AlN (aluminum nitride), pair made of a vacant N site and a Sc-for-Al substitution, charge 0, spin 1/2, about Cs symmetry, nucleus: Al with 3 N at 1.88 to 1.90 Å, 2.93 Å from the atom with the most spin by r2SCAN on HSE06 geometries → aluminum-27 nuclear quadrupole coupling eQV_zz/h 9.89 MHz, local spin population from Voronoi analysis 0.038 electrons
θ-alumina (No. 12), pair made of a F-for-O substitution and a F-for-O substitution, charge +1, spin 1/2, on the O site with 3 Al at a mean 1.83 Å and the O site with 3 Al at a mean 1.79 Å, about C1 symmetry, nucleus: Al with 2 O at 1.76 to 1.77 Å and 2 F at 1.85 to 1.90 Å, with the most spin by r2SCAN on HSE06 geometries (remark: this charge is never the stable one) → aluminum-27 nuclear quadrupole coupling eQV_zz/h 17.7 MHz, local spin population from Voronoi analysis 0.327 electrons